When C2H18N8O8P2 (P-1) is calculated with r²SCAN+rVV10, the electric field gradient (EFG) Vzz at carbon nuclei is 2.71 ×10²¹ V/m², the ηQ(C) is 0.11, the electric field gradient (EFG) Vzz at phosphorus nuclei is 2.26 ×10²¹ V/m² and the ηQ(P) is 0.98. When Cs5Pb2S4 (C2/m) is calculated with r²SCAN+rVV10, the electric field gradient (EFG) Vzz at lead nuclei is 37.9 ×10²¹ V/m² and the ηQ(Pb) is 0.34. We ran r2SCAN on YAg6Al4 (P-6m2) and found that its electric field gradient (EFG) Vzz at yttrium nuclei is -3.03 ×10²¹ V/m² and its ηQ(Y) is 0.00. We ran r2SCAN on La2Ag (I4/mcm) and found that its electric field gradient (EFG) Vzz at lanthanum nuclei is -12.4 ×10²¹ V/m², its ηQ(La) is 0.30, its magnitude of the La quadrupole coupling constant is 61.6 MHz, its highest-frequency La NQR line is 13.1 MHz, its electric field gradient (EFG) Vzz at silver nuclei is -3.84 ×10²¹ V/m² and its ηQ(Ag) is 0.00.